Calculated properties

With HSE06, we obtain for Rb3Pu(AsO4)2 [C2/m] a calculated direct band gap of 3.32 eV.
With HSE06, we obtain for trigonal Hf2CN4 [P-3m1] a calculated direct band gap of 3.87 eV, a calculated Eg^SOC of 3.53 eV and a calculated SOC-corrected minimum direct gap of 3.85 eV.
With HSE06, we obtain for trigonal GdCu3O6H6Cl3 [P-3m1] a calculated direct band gap of 3.99 eV.
With r2SCAN+U, we obtain for PuNb2O8 [C2/m] a calculated direct band gap of 1.87 eV and a calculated Eg^SOC of 1.82 eV.
With HSE06, we obtain for YAgTeSe [Cmm2] a calculated direct band gap of 1.35 eV, a calculated Eg^SOC of 1.35 eV and a calculated SOC-corrected minimum direct gap of 1.35 eV.
With HSE06, we obtain for monoclinic LiMgAl3H12 (lithium magnesium alanate) [P2_1/c] a calculated direct band gap of 6.20 eV and a calculated Eg^SOC of 6.18 eV.
With GW (G0W0@r2SCAN), we obtain for monoclinic PbZrO3 (lead zirconium oxide) [Cm] a calculated direct band gap of 4.02 eV, a VBM quasiparticle weight Z of 0.77, a spectral weight of the quasiparticle peak at the CBM of 0.83, a calculated Eg^SOC of 3.77 eV and a calculated SOC-corrected minimum direct gap of 3.77 eV.
With HSE06, we obtain for triclinic Co2HAsO6 [P1] a calculated direct band gap of 2.58 eV.
With HSE06, we obtain for monoclinic NH4Sm(C2O4)(SO4)·H2O [P2_1/c] (remark: 4f levels left out) a calculated direct band gap of 5.24 eV.
With HSE06, we obtain for triclinic CaICl2 [P-1] a calculated direct band gap of 2.03 eV, a calculated Eg^SOC of 1.90 eV and a calculated SOC-corrected minimum direct gap of 1.90 eV.
With HSE06, we obtain for PbPaF7 [P21/m] a calculated direct band gap of 5.28 eV, a calculated Eg^SOC of 5.06 eV and a calculated SOC-corrected minimum direct gap of 5.06 eV.
Calculations on tetragonal NH8Cl5 [I4_1/a] with HSE06 yield a calculated direct band gap of 7.08 eV and a calculated Eg^SOC of 6.95 eV.
With HSE06, we obtain for Sr6CaHf(BO3)6 [R-3] a calculated direct band gap of 6.50 eV, a calculated Eg^SOC of 6.45 eV and a calculated SOC-corrected minimum direct gap of 6.49 eV.
Calculations on monoclinic AgTl3Na2Cl6 [C2/m] with HSE06 yield a calculated direct band gap of 3.50 eV, a calculated Eg^SOC of 3.33 eV and a calculated SOC-corrected minimum direct gap of 3.33 eV.
Calculations on monoclinic V2NpRbO8 [C2/m] with HSE06 yield a calculated direct band gap of 2.89 eV.
Calculations on monoclinic KCe2PaO8 [P2/m] with HSE06 yield a calculated direct band gap of 2.95 eV, a calculated Eg^SOC of 2.78 eV and a calculated SOC-corrected minimum direct gap of 2.85 eV.
Calculations on trigonal RbAlSe2O8 [P-3m1] with r²SCAN yield a calculated direct band gap of 3.94 eV.
Calculations on rhombohedral Ni5Sr6O15 [R32] with HSE06 yield a calculated direct band gap of 2.39 eV.
With HSE06, we obtain for monoclinic PuAc2Rb3Te6 [C2/m] a calculated direct band gap of 2.29 eV.
Calculations on triclinic C2H6N10 [P-1] with HSE06 yield a calculated direct band gap of 5.74 eV and a calculated Eg^SOC of 5.70 eV.
Calculations on rhombohedral VK3Br6 [R-3c] with HSE06 yield a calculated direct band gap of 2.90 eV.
With HSE06, we obtain for EuAl2Si2O8 [P-3] a calculated direct band gap of 2.99 eV.
With HSE06, we obtain for triclinic NaCoCO7S [P1] a calculated direct band gap of 2.04 eV.
With HSE06, we obtain for monoclinic UAg3S4 [P2/c] a calculated direct band gap of 0.95 eV.